Calculated properties

Crystal	Space group	Case	Theory	Remark	Result
K2Ca2SbBi	P4mm, tetragonal	neutral missing potassium atom (VK) (next to 1 Sb), 24 atoms per supercell	r²SCAN	-	largest host-atom relaxation distance 0.187 Å
orthorhombic LaYO3	Pnma	(100) surface, 9.1 Å film	HISS	-	electron affinity 1.70 eV
ScZrCo2	Fm-3m, cubic	-	r²SCAN	doubtful	mean density of states in a window of roughly ±0.4 eV centred on EF 0.402 states/eV per atom; largest local spin magnetic moment μ_spin 1.264 μ_B
GdB2	-	(11-20) film, about 8 Å thick, with Y for the outermost Gd	r²SCAN	-	work function φ 2.97 eV
SrMgZn2F8	Cmmm, orthorhombic	-	GGA-PBEsol	-	conduction-band effective mass 0.51 m_e
BaBiBS4	P-1, triclinic	substitutional indium impurity at the boron site (InB), site fraction 1/6	r²SCAN	-	substitution energy E_sub 1.04 eV
Ir2BiAsS2	P2_1, monoclinic	-	r²SCAN	-	average volume per atom 18.1 A^3/atom
VFeCo4B8	C2/m, monoclinic	-	PET-OMat-S (machine-learned potential)	-	formation energy -0.39 eV per atom
BaIrP(010) surface	Cmce, orthorhombic	7.7 Å thin film	GGA-PBEsol	-	work function φ 3.98 eV
La2IrPd	P4/mmm	-	r²SCAN	-	formation energy -0.75 eV per atom
SrCa8Pd6	R-3	neutral Sr interstitial, 30-atom cell	r²SCAN	-	mean density of states in a window of roughly ±0.4 eV centred on EF 0.428 states/eV per atom
MgV5Ru6	-	thin film exposing the (001) face, ≈13-Å-thick layer, film plane {110} in the underlying cubic frame, outermost Ru exchanged for Os	AM05	-	mean density of states in a window of roughly ±0.2 eV centred on EF 0.782 states/eV per atom
Li4UO5(110) surface	I4/m, tetragonal	4.7 Å thin film	GGA-PBEsol	-	IP 5.22 eV
LaRh2P2	P3221	neutral P interstitial, 30-atom cell	r2SCAN+SOC	-	mean density of states in a window of roughly ±0.4 eV centred on EF 0.446 states/eV per atom
PtNb2Se6	C2/m, monoclinic	-	GGA-PBEsol	-	mean density of states in a window of roughly ±0.4 eV centred on EF 0.228 states/eV per atom
Fe5RhPt2	I4/mmm, tetragonal	substitutional nickel impurity at the rhodium site (NiRh), site fraction 1/4	r²SCAN	-	mean density of states in a window of roughly ±0.4 eV centred on EF 0.704 states/eV per atom; electron spin polarization in an energy window around EF -61.40 %; net μ_spin per cell 67.34 μ_B; largest local spin magnetic moment μ_spin 3.225 μ_B
NiAg2Al5	R3m, rhombohedral	-	PET-OMat-S (machine-learned potential)	-	C44 38.67 GPa; polycrystalline Poisson's ratio ν (Hill average) 0.334; polycrystalline longitudinal sound velocity 5.048 km s⁻¹; aggregate shear-wave velocity VS 2.518 km s⁻¹; Debye temperature (elastic) 335.0 K
LaY2Fe8Ni	R3m, rhombohedral	-	r²SCAN	-	formation energy 0.02 eV per atom
LaSc5Al4(101) surface	P4/mmm, tetragonal	13.2 Å thin film	r²SCAN	-	mean density of states in a window of roughly ±0.2 eV centred on EF 0.817 states/eV per atom
La6NSe3S2	C2/m	-	GGA-PBEsol	without LO-TO splitting	top zone-centre optical mode 287 cm⁻¹
In5As2Sb3(11-20) surface	R-3m, rhombohedral	6.1 Å thin film	DFT-LDA	doubtful: it includes the strain energy of another functional's geometry	surface energy per unit area 0.66 J/m^2
Nb2W8Mo(001) surface	C2/m, monoclinic	20.5 Å thin film	HSE	-	mean density of states in a window of roughly ±0.2 eV centred on EF 0.461 states/eV per atom
Li2VGeO5	P4/nmm, tetragonal	substitutional bismuth impurity at the germanium site (Bi(Ge)), site fraction 1/4	r²SCAN	-	calculated largest gap near EF 1.392 eV; calculated energy separation between the highest filled and lowest empty states 0.000 eV
chalcopyrite CuInS2	-	substitutional zirconium impurity at the copper site (ZrCu), site fraction 1/8	WC	doubtful: it includes the strain energy of another functional's geometry	substitution energy E_sub 0.52 eV